Br/Si(100) at a coverage of 6.8 nm⁻² (substrate initially bare with p(2×2) buckled dimers), recoil ejection of SiBr from the surface, 1.18 nm² cell, 0 K, initial velocity along the outward normal given to the whole SiBr unit, which is anchored by 3 Si-Si bonds and whose Si sits 2.10 Å below the top atom
functional: r2SCAN molecular dynamics
remark: not checked against measurements
outward kinetic energy left to the SiBr once it has escaped (estimated after a recoil of 16.57 eV): 6.32 eV
outward kinetic energy left to the SiBr once it has escaped (estimated after a recoil of 17.5 eV): 8.11 eV
outward kinetic energy left to the SiBr once it has escaped (estimated after a recoil of 21.79 eV): 13.54 eV